rev-vdW-DF2 predicts that SiH3Cl* → SiH3* + Cl* over Si-terminated NiSi2(111) in the presence of 7.8 CO per nm² (slab area 1.15 × 10⁻¹⁴ cm² per cell) (remark: the layer has a lower arrangement that the search missed; the surface itself rearranges; counts from the reactant's rearranged layer; the top may be too high, as its layer is in a higher form than the reactant's; the layer is metastable) has a transition-state Si–Cl bond length for the bond being broken of 2.31 Å, an imaginary frequency of the transition state (magnitude, rigid slab) of 237 cm^-1, a Q_ads^TS (Bader, net) of -0.13 e and a zero-point energy contribution to the forward activation barrier of -0.03 eV.
rev-vdW-DF2 gives the reaction SiClN(C(CH3)(NCH(CH3)2))(CH(CH3)2)* → SiN(C(CH3)(NCH(CH3)2))(CH(CH3)2)* + Cl* on Ni/Si-terminated NiSi(010) (axes b < a < c) a transition-state Si–Cl bond length for the bond being broken of 2.48 Å, an imaginary frequency of the transition state (magnitude, rigid slab) of 66 cm^-1, a Q_ads^TS (Bader, net) of -1.31 e and a zero-point energy contribution to the forward activation barrier of -0.05 eV.
rev-vdW-DF2 gives SiCl4* dissociation into SiCl3* and Cl* on the Si-terminated (112) surface of tetragonal WSi2 with 2.4 preadsorbed O atoms per nm² (slab area 1.24 × 10⁻¹⁴ cm² per cell) (remark: the layer has a lower arrangement that the search missed; counts from the reactant's rearranged layer; the top may be too high, as its layer is in a higher form than the reactant's) a transition-state Si–Cl bond length for the bond being broken of 2.20 Å, an imaginary frequency of the transition state (magnitude, rigid slab) of 150 cm^-1, a Q_ads^TS (Bader, net) of -0.28 e and a zero-point energy contribution to the forward activation barrier of -0.03 eV.
rev-vdW-DF2 predicts that the decomposition of surface-bound SiCl2F to surface-bound SiClF and Cl on Si-terminated ZrSi2(021) (c < a < b) (remark: the saddle has no imaginary mode on a rigid slab; the barrier may be too low, as DFT didn't follow the whole path) has a transition-state Si–Cl bond length for the bond being broken of 2.90 Å, a Q_ads^TS (Bader, net) of -0.82 e and a zero-point energy contribution to the forward activation barrier of -0.03 eV.
rev-vdW-DF2 gives the reaction SiH3Cl* → SiH3* + Cl* on Si-terminated CoSi2(111) precovered with 9.9 Cl per nm² (1.12 nm² cell) (remark: the layer has a lower arrangement that the search missed; the saddle has no imaginary mode on a rigid slab; the layer rearranges into a higher form than its reference, and a lower one may exist; may include a further rebuilding of the surface; DFT didn't follow the whole path) a transition-state Si–Cl bond length for the bond being broken of 3.08 Å, a Q_ads^TS (Bader, net) of -0.54 e and a zero-point energy contribution to the forward activation barrier of 0.04 eV.
rev-vdW-DF2 predicts that the reaction cyclo[CH(SiCl3)CHCHCHCH]* → cyclo[CH(SiCl2)CHCHCHCH]* + Cl* on Si/Ti-terminated Ti5Si3(0001) (remark: the program warned about an electronic state) has a transition-state Si–Cl bond length for the bond being broken of 2.33 Å, an imaginary frequency of the transition state (magnitude, rigid slab) of 75 cm^-1, a Q_ads^TS (Bader, net) of -1.29 e and a zero-point energy contribution to the forward activation barrier of -0.05 eV.